Calculated properties

## orthorhombic InPd3Sr3 (Cmcm)
DFT (r2SCAN) results
theoretical density: 6.25 g/cm³
energy relative to competing phases: 26 meV per atom
energy of cohesion: 3.52 eV/atom
density of states at the Fermi energy: 0.52 per eV per atom

## LuVO3 (Pnma)
r2SCAN+U results
theoretical density: 8.31 g/cm³
energy relative to competing phases: -21 meV per atom

## tetragonal AuGa3Nd (I4mm)
DFT (r2SCAN) results
theoretical density: 9.18 g/cm³
energy relative to competing phases: -27 meV per atom
density of states at the Fermi energy: 0.22 per eV per atom

## tetragonal AsIn4P3 (I-42m)
DFT (r2SCAN) results
theoretical density: 4.93 g/cm³
energy relative to competing phases: 3 meV per atom
energy of cohesion: 3.21 eV/atom

## tetragonal Ga4Mn5Zn (P4/mmm)
DFT (r2SCAN) results
theoretical density: 7.30 g/cm³
energy relative to competing phases: 11 meV per atom
energy of cohesion: 3.10 eV/atom
density of states at the Fermi energy: 0.47 per eV per atom

## hexagonal AlC2Nb4 (P63/mmc)
DFT (r2SCAN) results
theoretical density: 6.94 g/cm³
energy relative to competing phases: 59 meV per atom
energy of cohesion: 6.90 eV/atom
density of states at the Fermi energy: 0.57 per eV per atom

## SbTe5 (P2/m)
r2SCAN+rVV10 results
theoretical density: 6.64 g/cm³
energy relative to competing phases: 67 meV per atom
energy of cohesion: 2.54 eV/atom
density of states at the Fermi energy: 0.46 per eV per atom

## orthorhombic O5Ta2 (Pmmn)
DFT (r2SCAN) results
theoretical density: 7.59 g/cm³
energy relative to competing phases: 14 meV per atom
energy of cohesion: 7.38 eV/atom
expt.: O5Ta2 (rhombic): cohesive energy = 7.1745 eV per atom (0 K); O5Ta2 (α (tetragonal)): density = 8.37 g/cm³ (296 K)

## monoclinic BaCl3Cu (P21/c)
r2SCAN+rVV10 results
theoretical density: 4.00 g/cm³
energy relative to competing phases: 28 meV per atom
energy of cohesion: 4.10 eV/atom

## chalcopyrite BeP2Sn
DFT (r2SCAN) results
theoretical density: 3.96 g/cm³
energy relative to competing phases: 5 meV per atom
energy of cohesion: 3.75 eV/atom

## hexagonal Se4Ta3 (P63/m)
DFT (r2SCAN) results
theoretical density: 9.38 g/cm³
energy relative to competing phases: -5 meV per atom
energy of cohesion: 5.69 eV/atom
density of states at the Fermi energy: 0.42 per eV per atom

## orthorhombic O7RuY3 (C2221)
DFT (r2SCAN) results
theoretical density: 5.61 g/cm³
energy relative to competing phases: -33 meV per atom
energy of cohesion: 6.54 eV/atom

## trigonal Ag2Pt (P-3m1)
DFT (r2SCAN) results
theoretical density: 13.94 g/cm³
energy relative to competing phases: 0 meV per atom
energy of cohesion: 3.86 eV/atom
density of states at the Fermi energy: 0.35 per eV per atom

## trigonal As2Co2O8Sr (P-3)
r2SCAN+U results
theoretical density: 3.94 g/cm³
energy relative to competing phases: 33 meV per atom

## triclinic Ca4K2O21Si8 (P-1)
DFT (r2SCAN) results
theoretical density: 2.76 g/cm³
energy relative to competing phases: -3 meV per atom
energy of cohesion: 6.16 eV/atom

## struvite-type TlMgPO4·6H2O
r2SCAN+rVV10 results
theoretical density: 3.12 g/cm³
energy relative to competing phases: -4 meV per atom
energy of cohesion: 4.04 eV/atom